First-principles data

HSE06+D3(BJ) run on ordered GaSe0.75S0.25 (#26), V_Ga⁰ (site 3 of 4), 32-atom supercell (remark: doubtful: the cells may be in different spin or electronic states, so their differences needn't come from the stated change) finished: computed widest DOS gap near the Fermi level EF = 1.764 eV
DFT-r2SCAN run on (1 0 0)-oriented ZrAsS surface (#71), thickness t = 5.4 Å finished: electron work function = 3.5 eV
PET-OMat-S (machine-learned potential) run on Hg19Cs5 (#87), In_Hg (4-fold site), 1 out of 19 finished: energy of substitution = 0.4 eV
DFT (LDA) run on Cr5KS8 (#12), K_i⁰, 28-atom supercell (remark: not the ground state; doubtful: the moment doesn't fit the electron count, so bands are partly filled on this k-mesh) finished: cell spin magnetic moment = 29.59 Bohr magnetons, maximum local spin moment = 3.181 Bohr magnetons